Compound; Symmetry; Case; expt.; Method; Remark; Electron effective mass [m_e]
HgMg4Se2Te3; #160; -1.6% [11-20] uniaxial strain; -; HSE06; -; 0.16
SrS3; #41; biaxial ε∥ = +1.2%, (001) plane; -; GLLB-SC; -; 0.86
BaZrN2; #129; +3% [001] uniaxial strain; -; TASK; -; 0.35
Cs2SnCl3Br; #107; -; -; r²SCAN+D3(BJ); -; 0.26
NaCdI3; #148; biaxial ε∥ = -1%, (0001) plane; -; r2SCAN; -; 0.32
hübnerite (MnWO4); -; -; -; WC; -; 1.71
C6H14O5; #5; pressure: 6 GPa; -; LDA; doubtful; 2.78
Sr4Sb2O; I4mm; -; -; r2SCAN; -; 0.24
Zn2GeSiN4; #82; -; -; LAK; -; 0.28
CsGaSe2; #15; -; -; SOGGA; doubtful; 0.60
C2HCl5; #14; -; -; rVV10; -; 2.32
KLiNb2S6; #146; (10-10) in-plane biaxial strain of +3%, no out-of-plane cell relaxation; -; GLLB-SC; doubtful; 1.34
CsKTeSe; #156; +2.4% strain along [11-20], no Poisson relaxation; -; WC; -; 0.37
Mn4Si7; P-4c2; +0.8% uniaxial strain along [001]; -; r2SCAN; -; 1.75
AlPO2Se2; P1; -; -; PBEsol; -; 0.82
Rb3CrH6; #225; -; -; HSE06; -; 0.53
HfAl2F8; #12; (010) in-plane biaxial strain of +2%, no out-of-plane cell relaxation; -; PBEsol; doubtful; 6.04
TlSbF6; #148; -; -; PBEsol+U; -; 1.06
Na2SnBrI3; #107; pressure: 3 GPa; -; vdW-DF-C09; -; 0.08
PbH3Br; Cmc21; at 7.5 GPa; -; r2SCAN; -; 0.27
Al4BP5; #119; -; -; r2SCAN; -; 0.38
Li8SnPbO8; #38; -; -; HSE06; -; 0.58
SiO2; #9; biaxial ε∥ = +0.75%, (001) plane; SiO2 (amorphous): electron mass 0.5 m_e (film, tunnelling effective mass, thermally grown thin oxide, Fowler-Nordheim tunnelling); PBEsol; -; 0.56
C16H4Cl4N4; #2; biaxial ε∥ = +0.5%, (001) plane; -; r²SCAN+D3(BJ); doubtful; 3.48
CaSeO3; #14; -; -; PBEsol; -; 1.20
In2Si2O7; P21/m; on the lattice of Y2Si2O7; -; PBEsol; -; 0.31
SnPbGe4Si10; Amm2; +1.5% biaxial strain in the (010) plane, other dimensions held; -; r2SCAN; doubtful; 0.23
K2Cu3Br5; #12; -; -; PBEsol; -; 0.29
Zn6SSe2Te3; #38; -; -; r2SCAN; -; 0.14
La2WO6; Pmn21; -2.25% biaxial strain in the (001) plane, other dimensions held; -; r²SCAN+rVV10; -; 1.54
CrSCl; Pmmn; +1% biaxial strain in the (001) plane; -; rev-vdW-DF2; doubtful: the gap is so narrow that the bands may be inverted; 0.37
orthorhombic LaInO3; -; biaxial ε∥ = -1.2%, (001) plane; -; PBEsol; -; 0.48